First-principles data

[transition-state theory on r²SCAN+rVV10] pristine (100) surface of TiN, reaction SiH2I2 → SiH2I* + I*, 1.16 nm² periodic slab, gas held at 10 Pa (remark: this method missed its lab check on sticking probabilities; no saddle was found): log10 of forward reaction events per site per second at 250 °C, disregarding the reverse reaction = 4.1
[transition-state theory on optB88-vdW//r²SCAN+rVV10] clean (110) facet of W, reaction ZrCl4 → ZrCl3* + Cl* at a full inhibitor layer of butanethiol (bound by BuSH → C4H9* + S* + ½ H2; 2.7 per nm²), less one molecule per cell,, 1.48 nm² periodic slab, gas held at 10 Pa (remark: not checked against measurements; no saddle was found; the products lie above the transition state; with estimated vibrations): log10 of forward reaction events per site per second at 250 °C, disregarding the reverse reaction = 4.2
[transition-state theory on optB88-vdW//r²SCAN+rVV10] amorphous MoO₃ with an OH density of 4.1 nm⁻², as a model of native Mo oxide, reaction pyridine → C5H5N(H)* (in which the surface's O-H bond parts, with what it took from the surface in brackets), 1.46 nm² periodic slab, gas held at 10 Pa (remark: r2SCAN+rVV10 missed its lab check on sticking probabilities; no saddle was found; one patch of a glass that a learned potential made): log10 of forward reaction events per site per second at 250 °C, disregarding the reverse reaction = 4.4
[transition-state theory on r²SCAN+rVV10] clean (0001) facet of Co, reaction MoCl5 → MoCl4* + Cl* at a full inhibitor layer of 3-hexyne (bound by hexyne → C6H9* + ½ H2; 3.4 per nm²), less one molecule per cell,, 1.47 nm² periodic slab, gas held at 10 Pa (remark: not checked against measurements; no saddle was found; the products lie above the transition state; with estimated vibrations): log10 of forward reaction events per site per second at 400 °C, disregarding the reverse reaction = 4.1